First-principles data

α-ThSi2-type lanthanum disilicide by DFT-PBEsol (remark: without LO-TO splitting) -> highest zone-center phonon 410 cm⁻¹
Pt2Cu7 in Immm by MACE-MPA-0 (machine-learned potential) (remark: without LO-TO splitting) -> highest zone-center phonon 219 cm⁻¹
TlInCdGeTe4 in I222, no. 23 by DFT-PBEsol (remark: without LO-TO splitting) -> highest zone-center phonon 205 cm⁻¹
Ti4AlN4 in I4/m, no. 87 by DFT-PBEsol (remark: without LO-TO splitting) -> highest zone-center phonon 616 cm⁻¹
CaLaPd2As2 in P-3m1, no. 164 by PET-OMat-S (machine-learned potential) (remark: without LO-TO splitting) -> highest zone-center phonon 209 cm⁻¹
MoPt4Ni3 in I4/mmm, no. 139 by PET-OMat-S (machine-learned potential) (remark: without LO-TO splitting) -> highest zone-center phonon 234 cm⁻¹
Ti3VMoN5 in R3m, no. 160 by MACE-MPA-0 (machine-learned potential) (remark: without LO-TO splitting) -> highest zone-center phonon 550 cm⁻¹
ScSeO in P-1 by DFT-PBEsol (remark: without LO-TO splitting) -> highest zone-center phonon 486 cm⁻¹
CaAs2O4 in I4/mmm, no. 139 by SevenNet-0 (machine-learned potential) (remark: without LO-TO splitting) -> highest zone-center phonon 834 cm⁻¹
Co4Au5In in P4/mmm, no. 123 by DFT-PBEsol (remark: without LO-TO splitting) -> highest zone-center phonon 211 cm⁻¹
Pb9SnBi2 in P4/mmm, no. 123 by PET-OMat-S (machine-learned potential) (remark: without LO-TO splitting) -> highest zone-center phonon 70 cm⁻¹
Mg3Ag2P2Se in P4/mmm by SevenNet-l3i5 (machine-learned potential) (remark: without LO-TO splitting) -> highest zone-center phonon 303 cm⁻¹
CsInBiH in P3m1 by DFT-PBEsol (remark: without LO-TO splitting) -> highest zone-center phonon 1393 cm⁻¹
Li2CdSiS2Te2 in C2, no. 5 by DFT-PBEsol (remark: without LO-TO splitting) -> highest zone-center phonon 508 cm⁻¹
ZrNiCuIn in F-43m, no. 216 by PET-OMat-S (machine-learned potential) (remark: without LO-TO splitting) -> highest zone-center phonon 192 cm⁻¹
Ca2CuFeO3Se in P4/nmm, no. 129 by PET-OMat-S (machine-learned potential) (remark: without LO-TO splitting) -> highest zone-center phonon 648 cm⁻¹
InAl4BN6 in Cm, no. 8 by PET-MAD-S 1.6 (machine-learned potential) (remark: without LO-TO splitting) -> highest zone-center phonon 921 cm⁻¹
Al2Ge2O7 in P4_32_12, no. 96 by DFT (r2SCAN) (remark: without LO-TO splitting) -> highest zone-center phonon 960 cm⁻¹
InSnCrCl6 in P3, no. 143 by rVV10 (remark: without LO-TO splitting) -> highest zone-center phonon 307 cm⁻¹
NaMgAsI6 in P312, no. 149 by SevenNet-l3i5+D3(BJ) (machine-learned potential) (remark: without LO-TO splitting) -> highest zone-center phonon 212 cm⁻¹
TiTaWCo in F-43m, no. 216 by hybrid DFT (HSE06) (remark: without LO-TO splitting) -> highest zone-center phonon 252 cm⁻¹
Hg2PoTe in P4/mmm, no. 123, +3% [110] uniaxial strain, lateral dimensions fixed by DFT-PBEsol (remark: without LO-TO splitting) -> highest zone-center phonon 112 cm⁻¹
Sr2BiPO6 in Cmc2_1, no. 36 by MACE-MPA-0 (machine-learned potential) (remark: without LO-TO splitting) -> highest zone-center phonon 983 cm⁻¹
CsMg2I5 in C2, no. 5 by DFT-PBEsol (remark: without LO-TO splitting) -> highest zone-center phonon 296 cm⁻¹